Simulation summary

CrSi2 (space group Fddd), (010) surface, 9.5 Å film by PBEsol+DMFT -> highest long-lived on-site d-electron moment in the paramagnetic (PM) phase 1.336 Bohr magnetons, maximum instantaneous local moment of a d shell 2.270 Bohr magnetons
Al3Pd (space group Pnma), point defect Sn_Al (9-fold site), site fraction 1/24 by r2SCAN meta-GGA -> ΔE_sub 0.68 eV
AgGaSn2 (space group P4/mmm) by MACE-MPA-0 (machine-learned potential) -> formation enthalpy 0.04 eV/atom
Co8CrHf3 (space group R3m) by r2SCAN+rVV10 -> density of electronic states g(E) within roughly 0.4 eV on either side of the Fermi level 0.880 states/eV per atom, DOS spin polarization near EF -39.65 %, max. atomic spin moment ms 3.350 Bohr magnetons
ordered AlP0.5As0.5 (space group P3m1), point defect Si_Al (site 5 of 8), site fraction 1/32 by r2SCAN meta-GGA (remark: doubtful: the moment doesn't fit the electron count, so bands are partly filled on this k-mesh) -> net μ_spin per cell 0.770 Bohr magnetons, max. atomic spin moment ms 0.119 Bohr magnetons
Mo3Nb2Ta(101) (space group P4/mmm), 6.1 Å thick by r2SCAN meta-GGA -> specific surface energy 3.19 J/m^2
In3Mg19Sn2 (space group P1), intermediate pair by r2SCAN meta-GGA (remark: doubtful: the reference from which the result counts may be unsound) -> energy of the pair relative to the two isolated defects -0.003 eV
CuTi2W (space group P4/mmm) by PET-OMAD-S (machine-learned potential) (remark: without LO-TO splitting) -> top zone-centre optical mode 286 cm^-1
Ba3Ti4O9 (space group R-3m) by HSE06 hybrid DFT -> max. atomic spin moment ms 0.871 Bohr magnetons
AlAsSe3 (space group C2/m), point defect I_Se (next to 2 Al and 1 As), site fraction 1/18 by r2SCAN+D3(BJ) -> unit-cell parameter a 16.96 Å, length of lattice vector b 3.538 Å, c-axis length 10.47 Å, doped-site bond distance d_avg, averaged over the 3 nearest neighbours 3.023 Å, atomic volume change ΔΩ/Ω0 4.231 %
Co4Fe5Ni (space group P4/m), point defect Ni_Co[0], 30-atom supercell by r2SCAN meta-GGA -> density of electronic states g(E) within roughly 0.4 eV on either side of the Fermi level 0.685 states/eV per atom, DOS spin polarization near EF -61.67 %, net μ_spin per cell 67.32 Bohr magnetons, max. atomic spin moment ms 2.999 Bohr magnetons
S8Ta4V (space group Cm) by DFT (PBEsol) -> calculated electronic band gap 0.00 eV